Simulation summary

Task: estimate the PBE0-D3(BJ)//ωB97X-D3(BJ) result for the gas-phase DI channel e⁻ + IrCl(NH2) → 2e⁻ + Ir(NH2)⁺ + Cl (remark: not checked against measurements; a ground state's spin is unsure).
Answer: thermochemical threshold energy at 0 K 11.89 eV

Task: estimate the B2GP-PLYP-D3(BJ)//ωB97X-D3(BJ) result for the I-loss channel forming CoOI⁻ in DEA to gaseous CoOI2 (remark: not checked against measurements; a ground state's spin is unsure).
Answer: thermochemical threshold energy at 0 K -1.89 eV